r²SCAN run on zirconium tantalum carbide (Zr₄Ta₂C₅) in C2/m, #12 finished: hyperbolic window width ΔE = 0.00 eV, chroma = 5, CIE L* = 73, red–green coordinate a* = 1, b* = 5, minimum ħω_p over polarizations = 3.37 eV
r²SCAN run on 1T-PtTe₂ finished: root mean square Fermi velocity = 6.59 10⁵ m/s, unscreened plasma frequency along a = 4.44 eV, plasma frequency along the b axis = 4.44 eV, ħω_p,c = 4.13 eV, average plasma frequency parallel to the layers calculated with r2SCAN = 4.44 eV